Relaxed structures from a DFT study of the Si vacancy at the Frank partial of vacancy type in Si (Fd-3m)

They can include metastable forms and reference structures, such as a clean host or a free molecule. Learned potentials proposed many of the starting structures, and made any amorphous part.

The defect in the dipole's cell (Si615), relaxed in r2SCAN:
615
Lattice="21.269 -20.057 -2.2998 19.0102 20.057 1.6686 0 0 15.3992" pbc="T T T"
Si 31.853 -7.051 -0.55
Si 34.032 -6.052 -0.579
Si 34.039 -3.657 -0.598
Si 36.272 -2.791 -0.611
Si 29.64 -3.224 -0.549
Si 22.986 -13.382 -0.361
Si 23.02 -11.029 -0.368
Si 29.709 -10.595 -0.446
Si 25.249 -10.156 -0.397
Si 25.287 -7.795 -0.398
Si 20.745 -7.287 -0.362
Si 27.474 -6.788 -0.436
Si 20.749 -4.978 -0.361
Si 27.515 -4.409 -0.417
Si 16.361 -4.163 -0.355
Si 22.951 -4.197 -0.369
Si 18.638 -1.132 -0.394
Si 18.418 -17.279 -0.331
Si 20.695 -16.524 -0.342
Si 20.728 -14.173 -0.339
Si 16.176 -13.322 -0.296
Si 16.197 -10.957 -0.292
Si 18.479 -10.336 -0.329
Si 18.504 -8.016 -0.34
Si 14.027 -6.875 -0.296
Si 14.051 -4.54 -0.336
Si 22.823 -1.912 -0.328
Si 24.941 -1.08 -0.284
Si 11.761 -9.711 -0.193
Si 11.736 -7.323 -0.164
Si 24.931 1.186 -0.215
Si 7.36 -6.053 -0.085
Si 7.395 -3.634 -0.042
Si 9.666 -2.886 -0.049
Si 2.812 -0.378 0.046
Si 7.317 0.44 0.133
Si 27.205 1.398 0.056
Si 9.557 -0.347 0.245
Si 30.777 0.346 1.188
Si 32.923 -2.88 1.339
Si 13.204 -1.364 1.263
Si 32.995 -0.44 1.257
Si 39.691 -0.378 1.313
Si 37.44 0.393 1.296
Si 30.73 -6.352 1.399
Si 30.763 -3.938 1.378
Si 15.484 -1.139 1.413
Si 30.609 2.902 1.396
Si 32.875 3.652 1.384
Si 32.912 6.074 1.417
Si 26.361 -13.255 1.537
Si 26.39 -10.878 1.524
Si 28.57 -9.879 1.485
Si 28.608 -7.489 1.48
Si 24.126 -7.131 1.535
Si 24.134 -4.802 1.548
Si 26.321 -3.844 1.528
Si 19.648 -1.915 1.541
Si 15.489 1.127 1.493
Si 17.608 1.945 1.549
Si 28.552 7.359 1.493
Si 28.523 9.746 1.521
Si 21.846 -17.286 1.583
Si 24.108 -16.488 1.572
Si 17.309 -14.125 1.622
Si 24.13 -14.125 1.562
Si 19.586 -13.422 1.593
Si 19.618 -11.082 1.591
Si 21.873 -10.312 1.563
Si 15.108 -10.093 1.641
Si 21.899 -7.979 1.559
Si 15.112 -7.747 1.624
Si 17.402 -7.238 1.587
Si 17.431 -4.939 1.573
Si 19.651 -4.221 1.565
Si 12.977 -3.65 1.588
Si 21.796 -1.143 1.594
Si 21.757 1.157 1.638
Si 23.948 4.194 1.637
Si 26.247 4.58 1.643
Si 19.558 5.001 1.649
Si 26.264 6.914 1.608
Si 21.786 8.037 1.633
Si 21.798 10.358 1.639
Si 24.078 10.985 1.61
Si 24.093 13.347 1.623
Si 12.834 -10.644 1.715
Si 26.107 -1.548 1.673
Si 23.902 1.922 1.702
Si 17.364 4.218 1.662
Si 12.778 4.414 1.732
Si 19.549 7.309 1.661
Si 14.99 7.802 1.709
Si 15.02 10.163 1.715
Si 17.247 11.042 1.683
Si 17.276 13.395 1.686
Si 19.531 14.19 1.662
Si 19.559 16.54 1.673
Si 21.833 17.296 1.663
Si 8.417 -6.993 1.825
Si 10.663 -6.366 1.786
Si 10.671 -3.946 1.834
Si 12.801 6.793 1.75
Si 10.56 10.599 1.769
Si 3.974 -3.546 1.912
Si 6.248 -2.801 1.901
Si 3.987 2.802 1.947
Si 10.695 3.143 1.93
Si 6.225 3.661 1.936
Si 6.234 6.056 1.91
Si 8.414 7.056 1.877
Si 6.194 -0.387 2.032
Si 3.952 0.408 1.985
Si 27.709 0.154 2.066
Si 10.588 0.677 2.228
Si 29.713 -0.681 3.025
Si 12.645 -0.108 3.132
Si 36.283 -2.792 3.246
Si 36.322 -0.397 3.224
Si 34.094 0.401 3.196
Si 31.868 -7.074 3.318
Si 34.039 -6.056 3.276
Si 34.054 -3.661 3.263
Si 29.594 -3.153 3.266
Si 34.018 2.817 3.295
Si 36.287 3.567 3.275
Si 29.71 -10.599 3.403
Si 27.475 -6.793 3.417
Si 27.509 -4.414 3.433
Si 16.478 -1.899 3.361
Si 14.283 1.584 3.424
Si 29.612 3.974 3.356
Si 29.618 6.396 3.394
Si 31.862 7.023 3.357
Si 18.419 -17.279 3.53
Si 20.696 -16.525 3.514
Si 20.728 -14.174 3.516
Si 22.986 -13.384 3.492
Si 23.02 -11.031 3.485
Si 18.475 -10.341 3.522
Si 25.25 -10.158 3.455
Si 18.497 -8.022 3.511
Si 25.286 -7.799 3.453
Si 20.737 -7.296 3.488
Si 20.737 -4.988 3.489
Si 14.045 -4.544 3.516
Si 16.352 -4.168 3.497
Si 22.936 -4.209 3.479
Si 22.777 -1.928 3.536
Si 18.622 -1.134 3.455
Si 18.573 1.166 3.5
Si 20.714 1.939 3.55
Si 25.171 7.786 3.532
Si 25.17 10.129 3.526
Si 27.445 10.676 3.463
Si 16.173 -13.325 3.555
Si 16.193 -10.961 3.559
Si 14.022 -6.879 3.555
Si 24.885 -1.102 3.587
Si 27.308 3.688 3.577
Si 13.982 3.861 3.629
Si 20.652 4.244 3.57
Si 16.166 4.811 3.599
Si 22.863 4.972 3.555
Si 16.161 7.14 3.622
Si 22.884 7.269 3.557
Si 18.384 7.993 3.593
Si 18.4 10.326 3.601
Si 13.879 10.882 3.647
Si 20.652 11.101 3.57
Si 13.905 13.259 3.642
Si 20.679 13.44 3.58
Si 16.131 14.136 3.615
Si 22.956 14.148 3.555
Si 16.15 16.5 3.613
Si 18.407 17.301 3.602
Si 11.758 -9.714 3.658
Si 11.732 -7.325 3.687
Si 24.857 1.164 3.672
Si 11.664 7.489 3.688
Si 11.699 9.88 3.688
Si 7.361 -6.051 3.767
Si 7.396 -3.633 3.808
Si 9.668 -2.885 3.802
Si 9.548 3.891 3.849
Si 9.556 6.322 3.8
Si 2.809 -0.378 3.899
Si 0.556 0.394 3.882
Si 27.123 1.402 3.933
Si 7.364 2.876 3.863
Si 7.318 0.44 3.98
Si 9.558 -0.348 4.092
Si 30.721 0.358 4.998
Si 13.209 -1.362 5.117
Si 32.954 -0.431 5.083
Si 30.719 -6.325 5.234
Si 30.733 -3.894 5.198
Si 32.909 -2.87 5.179
Si 39.689 -0.379 5.175
Si 37.437 0.393 5.167
Si 30.599 2.903 5.245
Si 32.869 3.651 5.235
Si 28.574 -9.883 5.334
Si 28.613 -7.494 5.326
Si 15.489 -1.139 5.273
Si 32.908 6.071 5.268
Si 28.546 7.354 5.342
Si 21.85 -17.286 5.435
Si 24.111 -16.488 5.423
Si 24.133 -14.125 5.413
Si 19.578 -13.427 5.446
Si 26.363 -13.256 5.387
Si 19.612 -11.087 5.443
Si 26.391 -10.879 5.375
Si 21.868 -10.317 5.414
Si 21.893 -7.983 5.41
Si 17.395 -7.244 5.439
Si 24.12 -7.135 5.385
Si 17.424 -4.945 5.425
Si 24.125 -4.807 5.395
Si 19.642 -4.225 5.416
Si 26.311 -3.851 5.378
Si 12.977 -3.65 5.439
Si 19.62 -1.919 5.397
Si 15.476 1.127 5.368
Si 17.589 1.946 5.442
Si 28.52 9.742 5.37
Si 17.296 -14.132 5.476
Si 15.101 -10.1 5.492
Si 15.106 -7.754 5.475
Si 26.076 -1.558 5.527
Si 21.76 -1.144 5.452
Si 21.699 1.156 5.496
Si 17.359 4.222 5.514
Si 23.931 4.205 5.48
Si 26.231 4.595 5.485
Si 19.551 5.006 5.496
Si 26.253 6.925 5.453
Si 19.545 7.313 5.513
Si 21.779 8.049 5.485
Si 21.795 10.367 5.49
Si 17.247 11.041 5.533
Si 24.075 10.995 5.455
Si 17.275 13.394 5.537
Si 24.092 13.353 5.471
Si 19.531 14.188 5.512
Si 19.558 16.539 5.524
Si 21.832 17.295 5.514
Si 12.827 -10.653 5.566
Si 10.662 -6.369 5.638
Si 23.828 1.936 5.552
Si 12.779 4.413 5.582
Si 12.801 6.794 5.6
Si 14.992 7.8 5.558
Si 15.02 10.162 5.566
Si 10.567 10.584 5.628
Si 8.417 -6.998 5.676
Si 10.671 -3.948 5.685
Si 8.414 7.053 5.726
Si 3.975 -3.547 5.763
Si 6.249 -2.8 5.75
Si 3.954 0.409 5.834
Si 3.987 2.802 5.796
Si 10.695 3.143 5.78
Si 6.225 3.661 5.785
Si 6.234 6.056 5.759
Si 6.197 -0.386 5.88
Si 27.67 0.149 5.932
Si 10.581 0.676 6.075
Si 29.683 -0.674 6.858
Si 12.631 -0.114 6.983
Si 34.029 -6.047 7.125
Si 34.033 -3.652 7.113
Si 29.583 -3.139 7.11
Si 36.267 -2.79 7.096
Si 36.276 -0.395 7.079
Si 34.023 0.394 7.055
Si 36.269 3.561 7.131
Si 31.849 -7.043 7.166
Si 16.484 -1.898 7.223
Si 33.99 2.81 7.153
Si 29.589 3.967 7.205
Si 29.606 6.387 7.245
Si 31.85 7.014 7.208
Si 22.986 -13.384 7.341
Si 23.02 -11.031 7.335
Si 29.71 -10.596 7.254
Si 25.249 -10.159 7.304
Si 25.285 -7.799 7.302
Si 20.731 -7.299 7.339
Si 27.477 -6.801 7.26
Si 20.732 -4.991 7.339
Si 27.513 -4.425 7.271
Si 22.931 -4.211 7.327
Si 18.63 -1.133 7.325
Si 14.257 1.583 7.285
Si 27.443 10.669 7.314
Si 18.417 -17.28 7.376
Si 20.695 -16.525 7.362
Si 20.728 -14.175 7.364
Si 16.153 -13.337 7.409
Si 16.182 -10.974 7.41
Si 18.466 -10.348 7.373
Si 18.491 -8.028 7.362
Si 14.019 -6.884 7.406
Si 14.045 -4.547 7.367
Si 16.354 -4.168 7.352
Si 22.755 -1.932 7.384
Si 24.849 -1.088 7.427
Si 18.601 1.168 7.38
Si 20.75 1.942 7.447
Si 27.278 3.717 7.421
Si 20.637 4.245 7.417
Si 22.838 4.98 7.394
Si 22.875 7.276 7.406
Si 25.156 7.804 7.371
Si 18.384 7.995 7.446
Si 25.163 10.14 7.371
Si 20.652 11.102 7.424
Si 20.679 13.441 7.432
Si 22.957 14.147 7.407
Si 11.751 -9.725 7.509
Si 11.73 -7.332 7.538
Si 24.798 1.182 7.499
Si 13.981 3.864 7.482
Si 16.169 4.815 7.454
Si 16.16 7.143 7.475
Si 11.666 7.486 7.543
Si 11.701 9.876 7.548
Si 18.4 10.328 7.453
Si 13.88 10.881 7.5
Si 13.906 13.259 7.498
Si 16.132 14.135 7.469
Si 16.151 16.499 7.471
Si 18.408 17.3 7.456
Si 7.36 -6.052 7.616
Si 7.395 -3.634 7.657
Si 9.667 -2.885 7.652
Si 0.563 0.393 7.734
Si 7.364 2.876 7.713
Si 9.548 3.891 7.699
Si 9.557 6.322 7.65
Si 2.814 -0.379 7.75
Si 7.317 0.44 7.831
Si 27.055 1.439 7.77
Si 9.556 -0.348 7.942
Si 30.61 0.351 8.873
Si 32.887 -2.869 9.037
Si 13.199 -1.365 8.967
Si 32.875 -0.436 8.959
Si 39.684 -0.379 9.018
Si 37.428 0.392 9.006
Si 30.703 -6.3 9.094
Si 30.698 -3.855 9.068
Si 15.478 -1.138 9.122
Si 30.542 2.864 9.098
Si 32.826 3.633 9.093
Si 32.883 6.049 9.12
Si 26.363 -13.255 9.237
Si 26.391 -10.878 9.224
Si 28.572 -9.879 9.185
Si 28.609 -7.489 9.179
Si 24.12 -7.135 9.234
Si 24.13 -4.807 9.239
Si 26.318 -3.879 9.214
Si 15.466 1.128 9.218
Si 28.53 7.334 9.196
Si 28.516 9.729 9.224
Si 21.85 -17.287 9.282
Si 24.111 -16.489 9.272
Si 17.298 -14.131 9.321
Si 24.133 -14.125 9.262
Si 19.578 -13.426 9.293
Si 19.614 -11.086 9.291
Si 21.868 -10.315 9.264
Si 15.073 -10.13 9.341
Si 21.896 -7.981 9.258
Si 15.092 -7.775 9.326
Si 17.388 -7.252 9.29
Si 17.427 -4.95 9.277
Si 19.65 -4.222 9.27
Si 12.975 -3.652 9.289
Si 19.647 -1.914 9.262
Si 26.106 -1.591 9.304
Si 21.794 -1.135 9.324
Si 17.578 1.948 9.295
Si 23.911 4.206 9.304
Si 26.192 4.644 9.316
Si 26.232 6.959 9.293
Si 21.781 8.046 9.342
Si 21.796 10.364 9.344
Si 24.076 10.99 9.312
Si 24.092 13.35 9.324
Si 12.789 -10.705 9.414
Si 21.792 1.165 9.388
Si 17.364 4.224 9.369
Si 12.778 4.413 9.434
Si 19.559 5.007 9.356
Si 19.545 7.313 9.367
Si 14.992 7.801 9.41
Si 15.022 10.162 9.417
Si 17.249 11.041 9.385
Si 17.278 13.394 9.388
Si 19.533 14.188 9.364
Si 19.561 16.539 9.376
Si 21.835 17.295 9.365
Si 8.416 -6.997 9.524
Si 10.661 -6.369 9.487
Si 10.669 -3.949 9.534
Si 23.952 1.929 9.478
Si 12.802 6.79 9.453
Si 10.559 10.603 9.477
Si 3.976 -3.548 9.613
Si 6.249 -2.801 9.601
Si 3.989 2.802 9.647
Si 10.694 3.143 9.631
Si 6.227 3.661 9.636
Si 6.235 6.056 9.61
Si 8.415 7.055 9.577
Si 6.197 -0.387 9.731
Si 3.957 0.409 9.685
Si 27.416 0.276 9.855
Si 10.578 0.677 9.925
Si 29.482 -0.549 10.787
Si 12.627 -0.115 10.835
Si 36.268 -2.791 10.941
Si 36.274 -0.397 10.917
Si 34.022 0.396 10.89
Si 31.854 -7.056 11.001
Si 34.03 -6.049 10.972
Si 34.035 -3.653 10.957
Si 29.522 -3.077 10.979
Si 33.991 2.81 10.993
Si 36.269 3.561 10.974
Si 29.709 -10.597 11.103
Si 27.473 -6.796 11.113
Si 27.498 -4.42 11.131
Si 16.476 -1.899 11.067
Si 14.252 1.582 11.137
Si 29.385 3.765 11.062
Si 29.503 6.262 11.097
Si 31.774 6.935 11.056
Si 18.418 -17.28 11.22
Si 20.696 -16.525 11.209
Si 20.728 -14.175 11.212
Si 22.986 -13.384 11.19
Si 16.159 -13.329 11.249
Si 23.021 -11.032 11.183
Si 18.478 -10.329 11.219
Si 25.25 -10.159 11.153
Si 18.514 -8.004 11.209
Si 25.285 -7.799 11.151
Si 20.76 -7.258 11.187
Si 20.785 -4.937 11.186
Si 14.044 -4.549 11.215
Si 16.352 -4.169 11.199
Si 22.999 -4.124 11.177
Si 22.902 -1.812 11.243
Si 18.62 -1.133 11.168
Si 18.598 1.166 11.222
Si 25.533 1.46 11.173
Si 26.989 3.515 11.228
Si 25.163 7.792 11.24
Si 25.166 10.133 11.232
Si 27.443 10.671 11.162
Si 16.191 -10.962 11.256
Si 14.019 -6.885 11.254
Si 25.041 -0.918 11.257
Si 20.748 1.937 11.284
Si 13.98 3.863 11.334
Si 20.661 4.244 11.274
Si 16.167 4.816 11.305
Si 22.875 4.966 11.258
Si 16.16 7.143 11.326
Si 22.881 7.266 11.263
Si 18.384 7.995 11.298
Si 18.401 10.328 11.304
Si 13.878 10.884 11.347
Si 20.653 11.102 11.276
Si 13.903 13.262 11.344
Si 20.68 13.441 11.283
Si 16.13 14.136 11.316
Si 22.957 14.146 11.259
Si 16.148 16.5 11.316
Si 18.406 17.301 11.303
Si 11.751 -9.727 11.354
Si 11.729 -7.334 11.384
Si 11.665 7.488 11.389
Si 11.7 9.879 11.389
Si 7.36 -6.053 11.466
Si 7.395 -3.634 11.508
Si 9.666 -2.886 11.502
Si 9.548 3.891 11.549
Si 9.557 6.322 11.5
Si 2.813 -0.379 11.597
Si 0.561 0.393 11.578
Si 7.364 2.876 11.563
Si 7.316 0.44 11.681
Si 9.554 -0.348 11.792
Si 13.198 -1.367 12.816
Si 32.892 -0.435 12.79
Si 30.6 0.351 12.764
Si 37.433 0.392 12.844
Si 30.71 -6.319 12.92
Si 30.718 -3.886 12.875
Si 32.895 -2.869 12.878
Si 39.686 -0.379 12.862
Si 32.824 3.634 12.924
Si 28.571 -9.879 13.033
Si 28.607 -7.489 13.027
Si 15.477 -1.14 12.97
Si 30.536 2.869 12.96
Si 32.888 6.053 12.962
Si 28.536 7.333 13.038
Si 21.849 -17.286 13.131
Si 24.11 -16.489 13.121
Si 24.133 -14.125 13.111
Si 19.579 -13.423 13.139
Si 26.362 -13.255 13.086
Si 19.616 -11.082 13.138
Si 26.391 -10.879 13.073
Si 21.871 -10.31 13.11
Si 21.901 -7.975 13.107
Si 17.407 -7.233 13.136
Si 24.127 -7.126 13.081
Si 17.442 -4.934 13.121
Si 24.139 -4.794 13.097
Si 19.666 -4.211 13.112
Si 26.319 -3.836 13.073
Si 12.975 -3.654 13.138
Si 19.66 -1.906 13.091
Si 21.809 -1.131 13.146
Si 15.466 1.125 13.065
Si 21.921 1.165 13.136
Si 17.578 1.947 13.136
Si 24.136 1.886 13.118
Si 28.515 9.728 13.066
Si 17.299 -14.129 13.166
Si 15.108 -10.091 13.189
Si 15.115 -7.745 13.173
Si 26.173 -1.528 13.196
Si 17.367 4.224 13.216
Si 23.936 4.17 13.187
Si 26.217 4.577 13.191
Si 19.564 5.006 13.202
Si 26.252 6.909 13.152
Si 19.547 7.312 13.217
Si 21.783 8.043 13.192
Si 21.798 10.362 13.194
Si 17.247 11.042 13.234
Si 24.077 10.989 13.165
Si 24.093 13.349 13.175
Si 17.276 13.395 13.236
Si 19.531 14.189 13.213
Si 19.559 16.539 13.223
Si 21.834 17.295 13.213
Si 12.835 -10.645 13.263
Si 10.661 -6.371 13.335
Si 12.777 4.416 13.283
Si 12.8 6.794 13.301
Si 14.99 7.804 13.259
Si 15.02 10.164 13.265
Si 10.561 10.596 13.319
Si 8.416 -7 13.373
Si 10.669 -3.951 13.383
Si 6.248 -2.801 13.45
Si 8.414 7.055 13.426
Si 3.975 -3.547 13.462
Si 3.956 0.409 13.533
Si 3.989 2.802 13.496
Si 10.693 3.144 13.481
Si 6.226 3.661 13.485
Si 6.235 6.056 13.459
Si 6.197 -0.387 13.581
Si 27.878 0.016 13.722
Si 10.577 0.678 13.775
Si 29.782 -0.806 14.717
Si 12.626 -0.115 14.682
Si 34.049 0.392 14.723
Si 36.295 -0.397 14.759
Si 33.993 2.809 14.831
Si 36.271 3.563 14.817
Si 16.49 -1.894 14.91
Si 29.609 3.985 14.914
Si 29.619 6.4 14.946
Si 31.861 7.022 14.905
Si 18.658 1.168 15.027
Si 14.25 1.583 14.981
Si 27.444 10.666 15.01
Si 20.827 1.934 15.058
Si 27.311 3.693 15.118
Si 20.655 4.235 15.121
Si 22.862 4.948 15.111
Si 22.891 7.251 15.103
Si 25.172 7.774 15.085
Si 18.383 7.995 15.146
Si 25.169 10.119 15.078
Si 20.653 11.102 15.124
Si 20.679 13.441 15.132
Si 22.957 14.147 15.108
Si 13.981 3.864 15.18
Si 16.169 4.817 15.151
Si 16.159 7.144 15.174
Si 11.664 7.489 15.239
Si 11.698 9.88 15.238
Si 18.4 10.328 15.152
Si 13.878 10.883 15.197
Si 13.903 13.261 15.191
Si 16.129 14.136 15.165
Si 16.148 16.5 15.162
Si 18.406 17.301 15.151
Si 9.556 6.322 15.35
Si 0.561 0.394 15.425
Si 7.363 2.876 15.414
Si 9.547 3.891 15.399
